Computed values

| Compound | System | Functional | Remark | Result |
|---|---|---|---|---|
| wurtzite AlN(0001) capacitor with short-circuited Al(111) electrodes | 8 cation layers thick, fcc Al strained to match the film, abrupt interfaces, single domain | PBEsol with a finer k-mesh on r2SCAN+rVV10 geometries | the same calculation in r2SCAN+rVV10 missed its lab check; an electrode reconstructed; includes any change in the interface's bonding | change in the electron barrier on polarization switching (pointing away from the electrode minus toward it) -0.09 eV |
| polar o-phase (Pca21) ZrO2 (111) layer between two grounded Ir (111) contacts | thickness 6 cation planes, fcc-Ir strained in plane to the ferroelectric, atomically sharp interfaces, monodomain, polarization with respect to the cubic fluorite phase | r2SCAN+rVV10 | this method missed its lab check; includes any change in the interface's bonding | change in the electron barrier on polarization switching (pointing away from the electrode minus toward it) -0.20 eV; change in the electron barrier on polarization switching (pointing away from the electrode minus toward it, scaled to a thick film) -0.18 eV; effective screening length -0.025 Å |
| MFM capacitor at V = 0 (film: Pca21 HfO2 (111), both electrodes: Ru (0001)) | t = 6 cation layers, hcp Ru strained to film, monodomain, abrupt interfaces, P = 0 for cubic fluorite | r2SCAN+rVV10 | this method missed its lab check; includes any change in the interface's bonding | change in the electron barrier on polarization switching (pointing away from the electrode minus toward it) -0.21 eV; change in the electron barrier on polarization switching (pointing away from the electrode minus toward it, scaled to a thick film) -0.19 eV; effective screening length -0.026 Å |
| tetragonal-phase (P4mm) BaTiO3(001) with RuO2-terminated SrRuO3(001) top and bottom contacts shorted together | BaO-terminated film of 17 cation planes under -1% biaxial strain, cubic perovskite SrRuO3 electrodes coherently strained to the film, sharp interfaces, monodomain | PBEsol on r2SCAN+rVV10 geometries | the same calculation in r2SCAN+rVV10 missed its lab check; sensitive to spin; a band edge is near the Fermi level in r2SCAN+rVV10, so carriers may spill into the film; includes any change in the interface's bonding | change in the electron barrier on polarization switching (pointing away from the electrode minus toward it) 0.88 eV |
| ferroelectric orthorhombic (Pca2_1) HfO2(111) sandwiched between short-circuited V-terminated VN(111) electrodes | monodomain film of 6 cation layers, rocksalt VN electrodes strained to the film lattice, sharp interfaces, P relative to cubic fluorite | PBEsol with a finer k-mesh on r2SCAN+rVV10 geometries | the same calculation in r2SCAN+rVV10 missed its lab check; the electrode is strained by up to 7.3%; an electrode reconstructed; includes any change in the interface's bonding | change in the electron barrier on polarization switching (pointing away from the electrode minus toward it) -0.15 eV |
| polar o-phase (Pca21) Hf0.5Zr0.5O2 (111) layer between two grounded Cu (111) contacts | thickness = 6 cation planes, ordered alloy configuration, misfit strain applied to the fcc Cu electrodes, abrupt interfaces and a single domain assumed, polarization w.r.t. nonpolar cubic fluorite | PBEsol on r2SCAN+rVV10 geometries | the same calculation in r2SCAN+rVV10 missed its lab check; the electrode is strained by up to 5.7%; includes any change in the interface's bonding | change in the electron barrier on polarization switching (pointing away from the electrode minus toward it) 0.12 eV |
| wurtzite-phase Al0.75Sc0.25N (0001) layer between two grounded B-terminated TiB2 (0001) contacts | thickness 8 cation layers, zigzag-chain ordering of the minority cation, TiB2 in the AlB2 structure strained to the film's in-plane lattice, single domain, abrupt interfaces | LDA on r2SCAN+rVV10 geometries | the same calculation in r2SCAN+rVV10 missed its lab check; the electrode is strained by up to 6.8%; includes any change in the interface's bonding | change in the electron barrier on polarization switching (pointing away from the electrode minus toward it) -1.20 eV |
| RuAl(001)/BaTiO3(001)/RuAl(001) capacitor (P4mm film, Ru-terminated electrodes) under short-circuit boundary conditions | film: 17 cation layers, termination: BaO, electrodes: RuAl (CsCl prototype) strained to the film, model: abrupt single-domain | PBEsol with a finer k-mesh on r2SCAN+rVV10 geometries | the same calculation in r2SCAN+rVV10 missed its lab check; the electrode is strained by up to 5.9%; carriers spilled into the film in r2SCAN+rVV10, so barriers and fields reflect a pinned band edge, not the interface; includes any change in the interface's bonding | change in the electron barrier on polarization switching (pointing away from the electrode minus toward it) 0.17 eV |